DFT results

Compound; Space group; Case; Method; Result; lab value
tetragonal Co2B; I4/mcm, #140; -; r2SCAN+rVV10; formation energy -0.2 eV/atom; -
tetragonal SrYRu2Si2; P4mm, #99; -; BEEF-vdW; density of states within about 0.2 eV of the Fermi level 0.707 states/eV per atom; -
MgSiO3 post-perovskite; -; -1% uniaxial strain along [010]; HSE06 hybrid DFT; calculated band gap 7.1 eV; unstrained MgSiO3 (enstatite, Pbca): band gap = 8.8 eV (300 K, normal-incidence specular reflectance)
trigonal Ba3Sc2ZrO9; P-3m1, #164; -; HSE06 hybrid DFT; density of states within about 0.4 eV of the Fermi level 0.591 states/eV per atom; -
Ru4SnN2O; P-6m2; -; PET-OMat-S (machine-learned potential); lowest optical phonon at the zone centre (negative if imaginary) -112.7 cm⁻¹; -
orthorhombic WTa5C6; C222, #21; -; PET-OMat-S (machine-learned potential); formation energy 0.0 eV/atom; -
tetragonal LaRhAs; I4_1md, #109; -; HISS; density of states within about 0.2 eV of the Fermi level 0.373 states/eV per atom; -
trigonal EuMn2P2; P-3m1, #164; -; vdW-DF-cx+U; "density of states within about 0.2 eV of the Fermi level 0.652 states/eV per atom; spin polarisation near the Fermi level 12.90 %; largest spin moment on one atom 6.651 μB"; -